First-principles data

Task: estimate the r2SCAN meta-GGA result for the (10$\bar{1}$1) face of SmPdIn intermetallic in P$\bar{6}$2m.
Answer: surface formation energy 1.20 J/m^2